First-principles data

compound	space group	case	method	remark	result
Zr<sub>8</sub>Cu<sub>2</sub>GaPd	P422	-	WC	-	electronic DOS in a window of about ±0.4 eV centered on the Fermi energy 1.256 states/eV per atom
Ru5Co3	P3m1	-	DFT-r2SCAN	-	electronic DOS in a window of about ±0.4 eV centered on the Fermi energy 0.938 states/eV per atom; spin polarization around the Fermi energy -11.65 %; maximum site-projected spin moment 1.943 μB
HfGaTl<sub>2</sub>	Fmmm	-	DFT (LDA)	-	electronic DOS in a window of about ±0.4 eV centered on the Fermi energy 0.389 states/eV per atom
TaVN	Cm	-	MS2	-	electronic DOS in a window of about ±0.4 eV centered on the Fermi energy 0.506 states/eV per atom
Zr<sub>2</sub>WMo<sub>3</sub>	R-3m	Nb incorporated on the W sublattice, 1 out of 4	mBEEF	-	electronic DOS in a window of about ±0.4 eV centered on the Fermi energy 0.626 states/eV per atom
YNi2Zn3	P6/mmm	-	MS1	-	electronic DOS in a window of about ±0.4 eV centered on the Fermi energy 0.570 states/eV per atom
L21 MnCo<sub>2</sub>Ge	-	Na incorporated on the Ge sublattice, 25% Na-doped	DFT (LDA)	-	electronic DOS in a window of about ±0.4 eV centered on the Fermi energy 0.686 states/eV per atom; spin polarization around the Fermi energy 48.81 %; cell spin magnetic moment 17.24 μB; maximum site-projected spin moment 2.815 μB
TaNbCAs	P-3m1	Ge substituting for As, 1 in 8	rMS-RPBEl	-	electronic DOS in a window of about ±0.4 eV centered on the Fermi energy 0.318 states/eV per atom
PtCu<sub>6</sub>	R-3m	-	SG4	-	electronic DOS in a window of about ±0.4 eV centered on the Fermi energy 0.313 states/eV per atom
IrSn<sub>2</sub>	Fm-3m	Zn incorporated on the Sn sublattice, 1 out of 16	DFT-r2SCAN	-	electronic DOS in a window of about ±0.4 eV centered on the Fermi energy 0.435 states/eV per atom
ZrV<sub>3</sub>C<sub>4</sub>	R-3m	-	DFT-r2SCAN	-	electronic DOS in a window of about ±0.4 eV centered on the Fermi energy 0.465 states/eV per atom
LaNb<sub>2</sub>Fe<sub>9</sub>	C2/m	Hf incorporated on the Nb sublattice, 1 out of 6	DFT-PBEsol	-	electronic DOS in a window of about ±0.4 eV centered on the Fermi energy 1.143 states/eV per atom; spin polarization around the Fermi energy -16.84 %; cell spin magnetic moment 40.6 μB; maximum site-projected spin moment 2.160 μB
BaSrCdHg<sub>3</sub>	R3m	-	AM05	-	electronic DOS in a window of about ±0.4 eV centered on the Fermi energy 0.682 states/eV per atom
BaScIrO<sub>6</sub>	P312	neutral Li interstitial, supercell size: 27 atoms	DFT (LDA)	doubtful	electronic DOS in a window of about ±0.4 eV centered on the Fermi energy 0.756 states/eV per atom; cell spin magnetic moment 0.004 μB
Ca<sub>2</sub>ScAg<sub>3</sub>	P4/mmm	neutral Sc self-interstitial, supercell size: 24 atoms	HISS	-	electronic DOS in a window of about ±0.4 eV centered on the Fermi energy 0.529 states/eV per atom
CaPt<sub>2</sub>AlGe	P4/nmm	Pb incorporated on the Al sublattice, 10% Pb-doped	HSE12	-	electronic DOS in a window of about ±0.4 eV centered on the Fermi energy 0.407 states/eV per atom
La<sub>6</sub>AsP<sub>2</sub>Se<sub>3</sub>	C2/m	-	BEEF-vdW	-	electronic DOS in a window of about ±0.4 eV centered on the Fermi energy 0.471 states/eV per atom
HfTiZn<sub>2</sub>	Fm-3m	neutral missing Hf atom, supercell size: 32 atoms	vdW-DF-cx	-	electronic DOS in a window of about ±0.4 eV centered on the Fermi energy 0.811 states/eV per atom
CaAg<sub>3</sub>Ga<sub>2</sub>	P6/mmm	neutral N interstitial, supercell size: 36 atoms	DFT-r2SCAN	-	electronic DOS in a window of about ±0.4 eV centered on the Fermi energy 0.347 states/eV per atom
NbW<sub>3</sub>Se<sub>5</sub>Te<sub>3</sub>	Cm	-	r²SCAN+rVV10	-	electronic DOS in a window of about ±0.4 eV centered on the Fermi energy 0.408 states/eV per atom
Sc<sub>3</sub>AsS<sub>2</sub>	C2/m	-	AM05	-	electronic DOS in a window of about ±0.4 eV centered on the Fermi energy 0.454 states/eV per atom
Al<sub>5</sub>N<sub>4</sub>As	Cm	-	DFT (LDA)	-	electronic DOS in a window of about ±0.4 eV centered on the Fermi energy 0.089 states/eV per atom
Ti<sub>5</sub>Mo<sub>5</sub>Ge<sub>3</sub>Si<sub>3</sub>	Cm	-	DFT (LDA)	-	electronic DOS in a window of about ±0.4 eV centered on the Fermi energy 0.585 states/eV per atom
Pd<sub>3</sub>Ge	I4/mcm	Ag incorporated on the Pd sublattice (13-fold site), 1 out of 24	r²SCAN+D3(BJ)-ATM	-	electronic DOS in a window of about ±0.4 eV centered on the Fermi energy 0.282 states/eV per atom
α-MoB2	P6/mmm	Pd substituting for Mo, 4.17% Pd	DFT-HSE06	-	electronic DOS in a window of about ±0.4 eV centered on the Fermi energy 0.307 states/eV per atom
Ti<sub>2</sub>Ga	Cmcm	Hf incorporated on the Ti sublattice (next to 6 Ga and 6 Ti), 12.5% Hf-doped	optB86b-vdW	-	electronic DOS in a window of about ±0.4 eV centered on the Fermi energy 1.011 states/eV per atom
Fe<sub>8</sub>Co<sub>2</sub>Ni<sub>5</sub>Pt	I-42m	pair arrangement: intermediate	r²SCAN+rVV10	-	electronic DOS in a window of about ±0.4 eV centered on the Fermi energy 0.731 states/eV per atom; spin polarization around the Fermi energy -63.13 %; cell spin magnetic moment 61.05 μB; maximum site-projected spin moment 3.091 μB
W<sub>2</sub>As<sub>3</sub>	C2/m	Zn incorporated on the W sublattice (8-fold site), 1 out of 12	DFT-r2SCAN	-	electronic DOS in a window of about ±0.4 eV centered on the Fermi energy 0.380 states/eV per atom
In<sub>3</sub>NAsSb	Imm2	-	DFT-r2SCAN	-	electronic DOS in a window of about ±0.4 eV centered on the Fermi energy 0.172 states/eV per atom
Sn<sub>4</sub>S<sub>5</sub>Te<sub>3</sub>	P3m1	Sb incorporated on the S sublattice (site 4 of 5), 1 out of 15	rVV10	-	electronic DOS in a window of about ±0.4 eV centered on the Fermi energy 0.476 states/eV per atom
Fe<sub>2</sub>Pt	Fd-3m	-	DFT-PBEsol	-	electronic DOS in a window of about ±0.4 eV centered on the Fermi energy 0.872 states/eV per atom; spin polarization around the Fermi energy -3.11 %; maximum site-projected spin moment 2.258 μB
IrCuAl2	Fm-3m	Ga substituting for Al, 1 in 16	SG4	-	electronic DOS in a window of about ±0.4 eV centered on the Fermi energy 0.376 states/eV per atom